methylated amorphous SiO₂ with 2.8 × 10¹⁴ Si-CH₃/cm² and 1.4 × 10¹⁴ OH/cm² (SiOCH model), reaction O-H* + Ru(acac)2(CO)2 → O-Ru(acac)(CO)2* + Hacac (Ru(acac)2(CO)2 = bis(acetylacetonato)dicarbonylruthenium) at a full inhibitor layer of (dimethylamino)trimethylsilane (bound by SiMe3(NMe2) + H* → SiC3H9* + C2H7N; 0.7 per nm²), 1.45 nm² supercell, gas pressure 10 Pa
functional: transition-state theory on rev-vdW-DF2//r2SCAN+rVV10
remark: not checked against measurements; from a constrained structure, not a true saddle; one patch of a glass that a learned potential made; the slab may have a lower form; the top may be a constrained point on the way into the layer; with estimated vibrations
Arrhenius activation energy referenced to the adsorbed state at 250 °C: 1.73 eV
log10(k/s⁻¹) from the adsorbed state at 250 °C: -4.9
log10 of the reverse rate constant in s⁻¹ at 250 °C: 9.1
log10 of the reactive uptake coefficient at 250 °C: -16.4

bare tungsten(110), reaction Ru(acac)3 → C15H20O6Ru* + H* (by C-H scission; Ru(acac)3 = tris(acetylacetonato)ruthenium), 1.48 nm² supercell, gas pressure 10 Pa
functional: transition-state theory on rev-vdW-DF2//r2SCAN+rVV10
remark: this method missed its lab check on sticking probabilities; a lower path may exist; crowded by its periodic images; the adsorbed molecule has a nearly broken bond
Arrhenius activation energy referenced to the adsorbed state at 250 °C: 1.86 eV
log10(k/s⁻¹) from the adsorbed state at 250 °C: -3.4

clean (100)-oriented TiN surface, reaction Ru(EtCp)(NC4H4) → Ru(EtCp)* + NC4H4* (Ru(EtCp)(NC4H4) = (ethylcyclopentadienyl)(pyrrolyl)ruthenium), 1.16 nm² supercell, gas pressure 10 Pa
functional: transition-state theory on rev-vdW-DF2//r2SCAN+rVV10
remark: this method missed its lab check on sticking probabilities; a higher saddle may lie on the way; a lower, reacted state exists; an approximate top, which may be no true saddle; with estimated vibrations
Arrhenius activation energy referenced to the adsorbed state at 250 °C: 1.13 eV
log10(k/s⁻¹) from the adsorbed state at 250 °C: 2.3
log10 of the reverse rate constant in s⁻¹ at 250 °C: -6.0
log10 of the reactive uptake coefficient at 250 °C: -3.1

bare Mo(110), reaction MoCp2H2 → MoH(C5H5)2* + H* (MoCp2H2 = bis(cyclopentadienyl)dihydridomolybdenum) at a full inhibitor layer of acetic acid (bound by AcOH → C2H3O* + O* + ½ H2; 3.9 per nm²), 1.54 nm² cell, gas at 10 Pa
functional: transition-state theory on r2SCAN+rVV10
remark: not checked against measurements; a higher saddle may lie on the way; a spectator ligand has slipped on or left its metal; with estimated vibrations
Arrhenius activation energy referenced to the adsorbed state at 250 °C: 0.53 eV
log10 of the prefactor of the reaction from the adsorbed state in s⁻¹ at 250 °C: 11.6
log10(k/s⁻¹) from the adsorbed state at 250 °C: 6.5

4H-SiC(0001) surface with one OH group bonded to each topmost Si, reaction O-H* + RuCp2 → O-Ru(C5H5)* + CpH (RuCp2 = bis(cyclopentadienyl)ruthenium), 0.98 nm² supercell, gas pressure 10 Pa
functional: transition-state theory on ωB97M-V//r2SCAN+rVV10
remark: r2SCAN+rVV10 missed its lab check on sticking probabilities; a lower path may exist; on the hexagonally stacked one of this polytype's two terraces
Arrhenius activation energy referenced to the adsorbed state at 250 °C: 2.97 eV
log10(k/s⁻¹) from the adsorbed state at 250 °C: -16.2
log10 of the reverse rate constant in s⁻¹ at 250 °C: -1.3
log10 of the reactive uptake coefficient at 250 °C: -27.5

bare copper(111), reaction Co(CO)3(NO) → Co(CO)2(NO)* + CO* at a full inhibitor layer of aniline (bound by aniline → C6H6N* + ½ H2; 5.4 per nm²), 1.48 nm² supercell, gas pressure 10 Pa
functional: transition-state theory on r2SCAN+rVV10
remark: not checked against measurements; a surface atom is drawn up, over an unknown barrier; an unconfirmed saddle; with estimated vibrations
Arrhenius activation energy referenced to the adsorbed state at 250 °C: 2.48 eV
log10 of the prefactor of the reaction from the adsorbed state in s⁻¹ at 250 °C: 12.5
log10(k/s⁻¹) from the adsorbed state at 250 °C: -11.4
log10 of the reverse rate constant in s⁻¹ at 250 °C: 11.6
log10 of the forward rate per site in s⁻¹ at 250 °C, ignoring the reverse reaction: -22.2

amorphous Al₂O₃ surface bearing 7.2 OH groups per nm², reaction [C8H17O3P]H* + MoCl5 → [C8H17O3P]MoCl4* + HCl at a full inhibitor layer of octylphosphonic acid (bound by OctPO3H2 → OctPO3H2*; 4.5 per nm²), less one molecule per cell,, 1.11 nm² supercell, gas pressure 10 Pa
functional: transition-state theory on optB88-vdW//r2SCAN+rVV10
remark: not checked against measurements; from a constrained structure, not a true saddle; one patch of a glass that a learned potential made; the products lie above the transition state; the reference layer relaxed to a lower form; the slab has a lower form; with estimated vibrations
Arrhenius activation energy referenced to the adsorbed state at 400 °C: 0.26 eV
log10(k/s⁻¹) from the adsorbed state at 400 °C: 8.4
log10 of the reactive uptake coefficient at 400 °C: -0.2

bare ruthenium(0001), reaction CoCp2 → C10H9Co* + H* (by C-H scission; CoCp2 = bis(cyclopentadienyl)cobalt) at a full inhibitor layer of (dimethylamino)trimethylsilane (bound by SiMe3(NMe2) → SiC5H14N* + ½ H2; 1.9 per nm²), less one molecule per cell,, 1.57 nm² supercell, gas pressure 10 Pa
functional: transition-state theory on rev-vdW-DF2//r2SCAN+rVV10
remark: not checked against measurements; an unconfirmed saddle; with estimated vibrations
Arrhenius activation energy referenced to the adsorbed state at 250 °C: 0.26 eV
log10(k/s⁻¹) from the adsorbed state at 250 °C: 10.6
log10 of the reverse rate constant in s⁻¹ at 250 °C: 6.6
log10 of the reactive uptake coefficient at 250 °C: 0.0